Mo$_2$CoB$_2$ (space group Immm)
functional: r2SCAN with spin–orbit coupling
remark: not checked against measurements
Fermi surface area summed over both spins: 28.6 Å⁻²
mean Fermi velocity: 3.80 ×10⁵ m/s
density of states at the Fermi level: 0.534 states/(eV atom)

L10 CuAu (space group P4/mmm)
functional: GGA-PBEsol
remark: not checked against measurements; the lattice has imaginary phonons at 295 K in one or more functionals
Fermi surface area summed over both spins: 37.1 Å⁻²
mean Fermi velocity: 11.3 ×10⁵ m/s
density of states at the Fermi level: 0.301 states/(eV atom)

B2 ScAg
functional: LAK
remark: not checked against measurements
Fermi surface area summed over both spins: 32.1 Å⁻²
mean Fermi velocity: 6.08 ×10⁵ m/s
density of states at the Fermi level: 0.670 states/(eV atom)

Sc$_3$MgRu$_2$ (space group P4/mmm)
functional: HSE
remark: not checked against measurements
Fermi surface area summed over both spins: 24.6 Å⁻²
mean Fermi velocity: 5.90 ×10⁵ m/s
density of states at the Fermi level: 0.540 states/(eV atom)

TiN (titanium nitride)
functional: TASK
remark: not checked against measurements
Fermi surface area summed over both spins: 51.0 Å⁻²
mean Fermi velocity: 7.88 ×10⁵ m/s
density of states at the Fermi level: 0.393 states/(eV atom)

LiPt (space group P-6m2)
functional: GGA-PBEsol
remark: not checked against measurements
Fermi surface area summed over both spins: 31.5 Å⁻²
mean Fermi velocity: 9.30 ×10⁵ m/s
density of states at the Fermi level: 0.302 states/(eV atom)